| Crystal | Symmetry | Case | Theory | Remark | Smallest-magnitude principal value of the ²⁹Si hyperfine tensor [MHz] | ²⁹Si principal hyperfine coupling constant (intermediate in magnitude) [MHz] | ²⁹Si principal hyperfine coupling constant of largest magnitude [MHz] |
|---|---|---|---|---|---|---|---|
| 3C-SiC | F-43m | Zn on Si's site, 3C polytype, charge -1, spin 1/2, about C3v symmetry, nucleus: Si with 4 C at 1.88 to 1.89 Å, 3.43 Å from the atom with the most spin, mean of 3 alike | HSE06 | the isotropic part lacks core polarization | 2.68 | 3.49 | 3.69 |
| diamond cubic Si | Fd-3m, No. 227 | substitutional gold dopant adjacent to a substitutional aluminum dopant (Au<sub>Si</sub>–Al<sub>Si</sub>), charge 0, spin 1, about C3v symmetry, nucleus: Si with 4 Si at 2.36 to 2.37 Å, 5.78 Å from the atom with the most spin, mean of 3 alike | HSE06 | the ground state is unsure; the isotropic part lacks core polarization | -3.89 | -4.05 | -8.49 |
| hafnon (HfO<sub>4</sub>Si) | - | silicon antisite on the hafnium site adjacent to aluminum incorporated on the silicon sublattice (Si<sub>Hf</sub>–Al<sub>Si</sub>), charge -2, spin 1/2, about C1 symmetry, nucleus: Si with 3 O at 1.67 to 1.77 Å, part of the defect and with the most spin | HSE06 | the isotropic part lacks core polarization | -2348 | -2351 | -2511 |